r²SCAN predicts that SmCrS₃ in Pnma, orthorhombic (remark: 4f moments left out) has a largest atom-resolved magnetic moment of 2.70 μB, a J_s of 0.00 T and an energy by which FM order is favored over the best competing order of -20 meV per magnetic atom.